According to rVV10, NaBH4 (P42/nmc) (remark: in the model cell's axes, which needn't be the real crystal's) has an elastic stiffness constant C11 of 44.8 GPa, an elastic stiffness constant C12 of 10.5 GPa, an elastic stiffness constant C13 of 13.2 GPa, an elastic stiffness constant C33 of 48.9 GPa, an elastic stiffness constant C44 of 9.3 GPa and an elastic stiffness constant C66 of 9.1 GPa.